DFT results

1. subsurface N_i in WSi2(112) (tetragonal, Si termination), 4 N* per cell, areal density 4.8 nm⁻², weakest-binding one moved to its minimum-energy site 2.15–4.3 Å under the surface, other N* staying adsorbed: rev-vdW-DF2 maximum displacement d_max of any host atom in response to all N in the supercell 0.33 Å, host-lattice strain energy per cell due to all N atoms 2.14 eV